IrO2 in Pa-3, Cd substituting for Ir, 12.5% Cd
functional: r²SCAN
N(E) within ~0.4 eV of EF: 0.591 states/eV per atom

Ba₂Pt₄Ga₃Sb in C222, La_Ba, 1 in every 6 substituted
functional: HSE06
N(E) within ~0.4 eV of EF: 0.312 states/eV per atom

Mn12Al23Tl in Amm2
functional: HSE06
remark: not the ground state
N(E) within ~0.4 eV of EF: 0.397 states/eV per atom
spin polarization ratio near the Fermi energy: -22.13 %
maximum spin magnetic moment on a single atom: 3.603 μB

La₆PtSe₅ in C2/m, Vac_Se× (site 3 of 3), 36-site supercell
functional: r2SCAN+rVV10
N(E) within ~0.4 eV of EF: 0.660 states/eV per atom

Pt2Si in I4/mmm
functional: LDA (VWN)
N(E) within ~0.4 eV of EF: 0.274 states/eV per atom

Ta₃W₂N₅ in P6̄m2, Vac_N× (site 1 of 3), 40-site supercell
functional: r²SCAN
N(E) within ~0.4 eV of EF: 0.282 states/eV per atom

rock salt scandium monosulfide, Ta_Sc, 1 in every 16 substituted
functional: r²SCAN
N(E) within ~0.4 eV of EF: 0.556 states/eV per atom

Hf2Pd in Fd-3m, neutral N interstitial, 24-atom cell
functional: PBEsol
N(E) within ~0.4 eV of EF: 1.007 states/eV per atom

Bi₄As₃ in R3̄m
functional: PBEsol
N(E) within ~0.4 eV of EF: 0.499 states/eV per atom

BaAu₂GaAl in I4̄m2
functional: HSE06
N(E) within ~0.4 eV of EF: 0.429 states/eV per atom

gamma-CuTi-type TiAg
functional: HISS
N(E) within ~0.4 eV of EF: 0.281 states/eV per atom

Nb2MoSi2 in P4/mbm
functional: HSE06
N(E) within ~0.4 eV of EF: 0.465 states/eV per atom

CaLaPdCu in F-43m, Lu substituting for La, 1 in 8
functional: OFR2
N(E) within ~0.4 eV of EF: 0.644 states/eV per atom

Na₂TcI₆ in R3̄
functional: optB86b-vdW
N(E) within ~0.4 eV of EF: 0.843 states/eV per atom

MgAgSe₂O₆ in C2/m, Sb_Se, 1 in every 6 substituted
functional: r²SCAN
remark: doubtful: the average over energy may be far from the value at the Fermi level itself, and can even change the other way
N(E) within ~0.4 eV of EF: 0.289 states/eV per atom

Ti₂AlC in R3̄m, Vac_Ti×, 28-site supercell
functional: LDA
N(E) within ~0.4 eV of EF: 0.555 states/eV per atom

IrPt₆Pd in P4/mmm, Vac_Pd×, 32-site supercell
functional: PBEsol
N(E) within ~0.4 eV of EF: 1.446 states/eV per atom

WMoRu6 in P-3m1
functional: BLYP
N(E) within ~0.4 eV of EF: 1.012 states/eV per atom

C15 TiCo₂ in Fd3̄m, Cd_Ti, 1 in every 8 substituted
functional: r²SCAN
N(E) within ~0.4 eV of EF: 1.333 states/eV per atom

HfMoN₂ in P312, In_Mo (site 3 of 3), 1 in every 9 substituted
functional: r²SCAN
N(E) within ~0.4 eV of EF: 0.320 states/eV per atom

tetragonal spinel ZnV₂O₄, Bi_V, 1 in every 8 substituted
functional: PBEsol
N(E) within ~0.4 eV of EF: 0.546 states/eV per atom
spin polarization ratio near the Fermi energy: -8.76 %
net spin magnetization integrated over the cell: 0.718 μB
maximum spin magnetic moment on a single atom: 1.533 μB

Pd₈Si₂P in P1̄
functional: r2SCAN-L
N(E) within ~0.4 eV of EF: 0.333 states/eV per atom

Hf2S in P63/mmc
functional: PBEsol
N(E) within ~0.4 eV of EF: 0.470 states/eV per atom

LaRhGa4Si2 in P4/mmm
functional: LDA
N(E) within ~0.4 eV of EF: 0.357 states/eV per atom

Nb₃MoN₄ in Amm2, C_N (next to 1 Mo and 5 Nb), x_C = 8.33%
functional: r²SCAN
N(E) within ~0.4 eV of EF: 0.188 states/eV per atom

NiAgCu2 in P4/mmm
functional: HISS
N(E) within ~0.4 eV of EF: 0.268 states/eV per atom

Pt in Fm-3m
functional: AM05
N(E) within ~0.4 eV of EF: 1.546 states/eV per atom

ordered TaW₀.₅Mo₀.₅Co₄ in P3m1, Sc_Ta (next to 12 Co, 3 Ta and 1 W), 1 in every 6 substituted
functional: r²SCAN
N(E) within ~0.4 eV of EF: 1.106 states/eV per atom
spin polarization ratio near the Fermi energy: -30.36 %
net spin magnetization integrated over the cell: 39.41 μB
maximum spin magnetic moment on a single atom: 1.825 μB

In₃Te₄ in R3̄m, B_Te (3-fold site), 1 in every 16 substituted
functional: rVV10
remark: doubtful
N(E) within ~0.4 eV of EF: 0.318 states/eV per atom

Hf₂TiSe₄Te₂ in C2/m
functional: BEEF-vdW
remark: doubtful
N(E) within ~0.4 eV of EF: 0.337 states/eV per atom

TiNbMoCo in F4̄3m
functional: PBEsol
N(E) within ~0.4 eV of EF: 0.730 states/eV per atom
maximum spin magnetic moment on a single atom: 0.000 μB

B2 IrAl, Ge_Ir, 1 in every 16 substituted
functional: r2SCAN+SOC
N(E) within ~0.4 eV of EF: 0.246 states/eV per atom